Calculated properties

Within PBE+U, monoclinic CoMnF₆ (space group C2) is found to have a calculated density of 3.54 g/cc. Within r²SCAN+D4, (SBr3)(SO3Br) (space group P-1) is found to have a calculated density of 3.02 g/cc and a formation energy with respect to competing phases of 35 meV atom⁻¹. orthorhombic Tl₂PdSe₂ (space group Cmc2₁) was studied in r²SCAN+rVV10, where its calculated density equals 8.44 g/cc, its formation energy with respect to competing phases equals 38 meV atom⁻¹ and its cohesive energy equals 3.31 eV/atom. tetragonal Li₃AsO₄ (space group I4̄2m) was studied in DFT-PBE, where its calculated density equals 3.07 g/cc and its cohesive energy equals 4.45 eV/atom. When Li3AsO4 (orthorhombic, Pnma) is measured, the density is 3.07 g/cm³. Within DFT-r2SCAN, cubic ZrRhP (space group F4̄3m) is found to have a calculated density of 7.06 g/cc, a formation energy with respect to competing phases of 212 meV atom⁻¹ and a cohesive energy of 6.01 eV/atom. Within DFT-PBE, tetragonal NdAsTe (space group I4/mmm) is found to have a calculated density of 7.05 g/cc, a formation energy with respect to competing phases of 69 meV atom⁻¹ and a density of states at the Fermi level of 0.36 per eV per atom. Within DFT-r2SCAN, hexagonal LaNi₄Zn (space group P6̄m2) is found to have a calculated density of 8.36 g/cc, a formation energy with respect to competing phases of -1 meV atom⁻¹, a cohesive energy of 4.29 eV/atom and a density of states at the Fermi level of 0.67 per eV per atom. Within r²SCAN+rVV10, cubic Cs₂ZnRu(CN)₆ (space group Fm3̄m) is found to have a calculated density of 3.32 g/cc, a formation energy with respect to competing phases of -14 meV atom⁻¹ and a cohesive energy of 5.57 eV/atom.